compound & symmetry & case & functional & remark & result \\
\hline
wurtzite aluminum nitride & P6$_3$mc, No. 186 & beryllium-on-aluminum substitution neighboring a carbon-on-nitrogen substitution, charge -1, spin 1/2, about C3v symmetry, nucleus: Al with 4 N at 1.89 to 1.90 Å, 4.79 Å from the atom with the most spin, mean of 3 alike & PBEsol on HSE06 geometries & - & ²⁷Al quadrupolar coupling constant 0.85 MHz; local spin population from Voronoi analysis 0.006 electrons \\
theta-Al2O3 & C2/m & Hf on Al's site next to Hf on Al's site, charge +1, spin 1/2, on the Al site with 6 O at a mean 1.93 Å and the Al site with 6 O at a mean 1.93 Å, about Cs symmetry, nucleus: Al with 4 O at 1.74 to 1.78 Å, 3.28 Å from the atom with the most spin, mean of 2 alike & DD-PBE0 on HSE06 geometries & the sign means little, as η is near 1 & ²⁷Al quadrupolar coupling constant 8.36 MHz \\